Calculations on an O atom (bonded to 2 In, 1 Ga and 1 Zn at 1.92 to 2.20 Å) in amorphous In-Ga-Zn oxide (In:Ga:Zn = 5:1:3) (defect-free, quenched sample 6) with HSE06 on r2SCAN geometries (remark: such values missed their lab check; a learned potential made the glass) yield a ¹⁷O C_Q of -1.75 MHz. With r2SCAN+rVV10, we obtain for perovskite BaTiO3 with 1 Y for Ba and 1 Al for Ti in 8 formula units (one quasi-random cell, stress-free) (remark: not checked against measurements) a ΔE$_{f}$ w.r.t. 0.875 BaTiO$_{3}$ + 0.125 YAlO$_{3}$ (both perovskite) of 199.6 meV per formula unit. With r2SCAN meta-GGA, we obtain for sulfur in an interstitial position in iridium oxide (P4$_{2}$/mnm, #136) (most stable, S replaces an O atom and kicks it out, 1 O around S, host O displaced off lattice sites) a shortest sulfur-oxygen distance of 1.55 Å and a S–vacancy distance (vacancy on the nearest ideal O site) of 0.23 Å. Calculations on a shorted parallel-plate capacitor made of (0001)-oriented WZ Al$_{0.67}$Sc$_{0.33}$N and (111)-oriented, titanium-terminated TiN electrodes (8 cation planes thick, ordered alloy with zigzag chains of the rarer cation, rock-salt TiN strained to fit the film, single domain, with Y in place of all the outermost cations at its top interface, polarized toward the top interface, planes counted from the interface that the polarization points away from) with r2SCAN+rVV10 (remark: not checked against measurements; the electrode is strained by up to 5.6%; an interface reacted) yield a mean cation Bader charge q$_{Bader}$ in cation plane 1 of 2.14 e, a mean cation Bader charge q$_{Bader}$ in cation plane 2 of 2.23 e, a mean cation Bader charge q$_{Bader}$ in cation plane 3 of 2.23 e, a mean cation Bader charge q$_{Bader}$ in cation plane 4 of 2.23 e, a mean cation Bader charge q$_{Bader}$ in cation plane 5 of 2.23 e and a mean cation Bader charge q$_{Bader}$ in cation plane 6 of 2.22 e. Calculations on the band of the bend of OH bonded to Si (mixed with the Si-O stretch of OH bonded to Si; motion of the slab's own bonds; one mode per cell) at the reacting site before the step O-H* + GaMe3 → O-GaMe2* + CH4 on α-cristobalite SiO$_{2}$(101) with a single-silanol density of 4.9 nm⁻² (supercell cross-section 1.6 nm²) with r2SCAN+rVV10 yield a contrib. of named motion to band of 61 %. Calculations on a pair made of substitutional calcium on the aluminum site and substitutional silicon on the aluminum site in wurtzite aluminum nitride (P6$_{3}$mc, #186) (charge 0, C1 symmetry, local vibrational mode: the only one, mainly a stretch of N-Si) with r2SCAN meta-GGA (remark: may lie within the host's longitudinal optical band) yield a Δω$_{harm}$ (²⁸Si→³⁰Si at defect Si) of -5.3 cm-1. With rev-vdW-DF2, we obtain for *Pt(CH$_{2}$CCH$_{2}$) → *Pt + *CH$_{2}$CCH$_{2}$ on Pt(111) (remark: this method puts whole depositions too far uphill) an energy of reaction with all species adsorbed separately of 0.27 eV. Calculations on the band of the bend of OH bonded to Al and In (mixed with the bend of OH bonded to Ga and In; the higher in wavenumber of 2 such; one mode per cell) at the reacting site after the step O-H* + O-AlCl2* → (O)2AlCl* + HCl (earlier: AlCl3 monomer binds at O-H and loses Cl as HCl) on amorphous InGaZnO$_{4}$ with a surface OH density of 6.9 nm⁻² (supercell cross-section 1.2 nm²) with r2SCAN+rVV10 (remark: one small patch, and a learned potential made the glass; other bonds also changed, which the equation doesn't show; the product may have lower forms) yield a contrib. of named motion to band of 60 %. With LDA on r2SCAN+rVV10 geometries, we obtain for a polar Pca2_1 Hf$_{0.5}$Zr$_{0.5}$O$_{2}$(001) slab between the (110) faces of two molybdenum electrodes shorted together (8 cation planes thick, ordered alloy, bcc Mo strained to fit the film, single domain, polarization counted from cubic fluorite, with Sn in place of all the outermost cations at its top interface) (remark: not checked against measurements; an interface reacted) a polarisation-induced change in mean electron barrier Δφ$_{n}$ (both interfaces, up state minus down state) of -0.24 eV and an energy difference between the two polarisation directions (upward minus downward) of -0.74 J/m2. Calculations on a pair made of substitutional vanadium on the silicon site and hydrogen in an interstitial position in 4H-silicon carbide (4H polytype, charge -2, spin 1, on the quasi-cubic site of Si, about Cs symmetry, nucleus: Si with 4 C at 1.84 to 1.96 Å and 1 H at 1.86 Å, 2.97 Å from the atom with the most spin) with DD-PBE0 on HSE06 geometries (remark: the isotropic part lacks core polarization) yield a ²⁹Si Fermi contact term of -15.0 MHz and a ²⁹Si anisotropic hyperfine parameter b (with A∥ = a + 2b) of -0.67 MHz. With G0W0@ωB97X-D3(BJ)//ωB97X-D3(BJ), we obtain for gaseous SiHBr2 (name: dibromosilyl radical) (remark: not checked against measurements) a binding energy of the occupied level numbered 1 from the HOMO, degenerate sets counted once of 8.9 eV, a binding energy of the occupied level numbered 2 from the HOMO, degenerate sets counted once of 11.1 eV, a binding energy of the occupied level numbered 3 from the HOMO, degenerate sets counted once of 11.4 eV, a binding energy of the occupied level numbered 4 from the HOMO, degenerate sets counted once of 11.9 eV, a binding energy of the occupied level numbered 5 from the HOMO, degenerate sets counted once of 12.4 eV and a binding energy of the occupied level numbered 6 from the HOMO, degenerate sets counted once of 13.3 eV. Calculations on an O atom (neighbours Zn at 1.90 Å (which has 3 O), Zn at 1.91 Å (3 O), Zn at 1.98 Å (5 O), In at 2.23 Å (5 O); 3.08 Å from the defect) at an O vacancy (charge +2; the missing O was bonded to 4 Zn; nearest metals Zn at 2.5 Å, Zn at 2.6 Å, Zn at 2.6 Å, Zn at 2.9 Å and Zn at 3.0 Å) in amorphous In-Ga-Zn oxide (In:Ga:Zn = 5:1:6) with LAK on r2SCAN geometries (remark: such values missed their lab check; a learned potential made the glass; the sign means little, as η is near 1) yield a ¹⁷O C_Q of 1.82 MHz and a η (EFG) of 0.79. With PBE0-D3(BJ)/SMD//B3LYP-D4 with no outer waters, we obtain for the formation of [Ce(H$_{2}$PO$_{2}$)(H$_{2}$O)$_{7}$]²⁺ from [Ce(H$_{2}$O)$_{8}$]³⁺ and H$_{2}$PO$_{2}$⁻ in aqueous solution with release of H$_{2}$O (ligand, in any protonation state: hypophosphite) (remark: the same calculation in ωB97M-V/SMD missed its lab check; the method's mean absolute error on like measurements is 10.0 log units) a log10 of the association constant at 25 °C of 7.5. With ωB97M-V//r2SCAN+rVV10, we obtain for the reaction Hf(NEtMe)4 → Hf(NEtMe)3* + NEtMe* (dissociative adsorption) on bare monoclinic HfO2(-111) (1.31 nm² cell) (remark: r2SCAN+rVV10 missed its lab check on barriers; a higher saddle may lie on the way; a lower path may exist; crowded by its periodic images; the saddle covers only a later part of the step; the saddle covers only part of the step) an activation energy of the reverse reaction of 0.56 eV. With r2SCAN meta-GGA, we obtain for a Zn atom (neighbours O at 1.96, 2.06, 2.09 and 2.23 Å; nearest metal Zn at 2.72 Å; 5.21 Å from the defect) at an O vacancy holding one H (charge 0; as H on metal; the missing O was bonded to 2 Ga and 1 Zn; nearest metals Zn at 1.6 Å, Ga at 2.0 Å, Ga at 2.6 Å, Ga at 3.2 Å and Zn at 3.2 Å) in amorphous GaZnO_x (Ga/Zn = 1/2) (remark: not checked against measurements; a learned potential made the glass; it may ionize in a larger cell; the isotropic part lacks core polarization; this form is never the stable one in HSE06) an isotropic ⁶⁷Zn hyperfine coupling constant of 140 MHz, a zinc-67 principal hyperfine parameter A of smallest magnitude of 130 MHz, an intermediate-magnitude principal value of the ⁶⁷Zn hyperfine tensor of 133 MHz and a largest-magnitude ⁶⁷Zn A-tensor principal component of 158 MHz. With rev-vdW-DF2//r2SCAN+rVV10, we obtain for the etch step *OH + *OH → *O + H2O(g) (H2O forming from OH and a neighbouring OH; once the site has reacted with 2 HCl) on pristine α-Al$_{2}$O$_{3}$(1-102) (supercell cross-section 1.22 nm²) (remark: not checked against measurements; other bonds change too; the initial surface may have a lower form) a reaction energy (to the separated products, at the best site found) of 2.68 eV. Calculations on the aqueous conversion of [La(C5H7O2)(OH)(H2O)4]⁺ (distorted pentagonal bipyramidal, singlet, ligand bound by 2 carbonyl O) to [La(C5H7O2)(OH)(H2O)3]⁺ (trigonal prismatic, singlet, ligand bound by 2 carbonyl O) (balanced by liquid water; ligand, in any protonation state: acetylacetonate) with LC-ωPBE-D3(BJ)/SMD//B3LYP-D4 with no outer waters (remark: not checked against measurements) yield a standard Gibbs free energy change at 25 °C of -0.6 kJ/mol. Calculations on a neutral Al atom on Ga's site in clean GaP(001)-2×4 with mixed dimers (2.36 nm² cell) with r2SCAN+rVV10 (remark: this method missed its lab check) yield a segregation energy from the 6th layer to the outermost layer, negative when segregation is favoured of 0.53 eV, a segregation energy from the sixth atomic layer to the second atomic layer (a fourfold site next to one cation) (negative if favourable) of 0.08 eV, a segregation energy from the sixth atomic layer to the second atomic layer (a fourfold site next to two cations) (negative if favourable) of 0.41 eV, a segregation energy from the sixth atomic layer to the second atomic layer (a threefold site next to one cation) (negative if favourable) of 0.45 eV and a segregation energy from the sixth to the fourth atomic layer, negative if favourable of -0.06 eV. With RPBE on r2SCAN+rVV10 geometries, we obtain for an MFM capacitor at 0 V (ferroelectric: tetragonal P4mm PbZr$_{0.5}$Ti$_{0.5}$O$_{3}$ (001), both electrodes: Ir (001)) (17 cation planes, (Zr,Ti)O$_{2}$-terminated ordered alloy, face-centred cubic Ir strained to fit the film, abrupt monodomain) (remark: not checked against measurements; carriers spilled into the film in r2SCAN+rVV10, so barriers and fields reflect a pinned band edge, not the interface) an internal electric field along the film normal (positive along the polarization) of -3.3 MV/cm. With rev-vdW-DF2, we obtain for atomic O adsorbed on Ru(10-15) precovered with 1.2 dmpd per nm² (1.69 nm² cell, dmpd: 2,4-dimethylpentadienyl) (remark: this method missed its lab check on clean surfaces; the clean surface's cell may differ in width) a change in E$_{ads}$ with respect to the pristine surface (positive = less strongly bound) of -0.01 eV. Calculations on the recoil ejection of F from the surface of rearranged form of fluorinated rutile TiO2(110), with terminal F and bridging F (outward normal impulse on an outermost fluorine atom bound to 1 surface titanium atom, 1.15 nm² simulation cell at 0 K) with PBEsol on r2SCAN geometries (remark: not checked against measurements) yield an unrelaxed binding energy of F (cost of removal as a neutral atom, all atoms fixed) of 6.09 eV. Calculations on a cluster of 5 gold atoms on the molybdenum (110) surface with half a monolayer of oxygen ordered (2×1) in threefold hollow sites (lowest-energy non-flat-lying structure) with r2SCAN+rVV10 yield a closest Au···Au contact within the cluster of 2.64 Å, a nearest-neighbour distance to surface Mo of 2.71 Å, a cluster net charge from Bader analysis of -1.01 e, a cluster net spin magnetic moment from Hirshfeld analysis of 0.0 Bohr magnetons and a cluster–substrate binding energy excluding the relaxation of the detached cluster (positive = bound) of 7.47 eV. With RPBE, we obtain for Mn grain-boundary diffusion in fcc Ir along the Σ5 (210)[001] symmetric tilt boundary (remark: the same calculation in r2SCAN missed its lab check) an energy of the segregated solute minus that at its most stable site in bulk Ir of -0.06 eV. Calculations on Cd on Ga's site next to Mn on Ga's site in wurtzite GaN (P63mc) (charge -1, spin 2, about Cs symmetry, nucleus: Ga with 4 N at 1.91 to 1.95 Å, 3.21 Å from the atom with the most spin, mean of 2 alike) with PBEsol on HSE06 geometries (remark: the isotropic part lacks core polarization) yield a Fermi contact term for ⁶⁹Ga of 14.2 MHz and a dipolar hyperfine coupling T(⁶⁹Ga) (A∥ = A$_{iso}$ + 2T) of 0.84 MHz.